Calculated properties

Crystal, Symmetry, Case, Method, Result
LaInO, P4/nmm, -, rev-vdW-DF2, ΔE_f -2.2 eV atom⁻¹
triclinic InZnAg₃, P-1, -, "r2SCAN, for the best-conducting or the mean polarisation", ħω_p of the lowest plasmon (most conductive polarisation or polarisation average) 9.69 eV
rhombohedral Cd₂Li₂O₃, R-3m, -, r2SCAN, bulk modulus 122 GPa
rhombohedral OsTa₈ (10-10), R-3, -, r2SCAN+rVV10, specific surface energy 3.0 J/m^2
Ta4GaSi, P4/mcc, (100) surface, r2SCAN, specific surface energy 2.8 J/m^2
orthorhombic PtCaGe, Pnma, -, r2SCAN, "ratio of the second-largest to the largest principal plasma energy 0.86; total solar absorptance of a smooth, flat surface 43 %; T_vis (daylight, 10 nm thick film) 47 %; plasmonic quality factor −ε_1/ε_2 at 633 nm 0.38; R(633 nm) 55 %; difference in %R between polarizations (λ = 633 nm) 31 points"
Cu2BeGeTe4, I-4, -, HSE06, calculated min. direct gap 1.11 eV; mass per unit volume 5.80 g/cc; energy relative to competing phases -8 meV/atom
defect chalcopyrite CdIn2Se4, I-4, -, "AMSET without the carriers' screening of phonons (r2SCAN's bands fitted to HSE06's, with spin-orbit coupling)", "fraction of electron scattering due to polar phonons in the pure crystal at 900 K 96 %; n-type power factor anisotropy at 900 K (AMSET, best-axis peak over worst-axis value at the same doping) 1.3; AMSET power factor at 900 K and optimal electron doping along the most favourable axis 5.2 μW/(cm K²); electron conductivity σ_n at 900 K (10¹⁹ electrons/cm³, AMSET) 91 S/cm; electron mobility at n = 10¹⁹ cm⁻³ and 900 K (AMSET) 57 cm²/(V s)"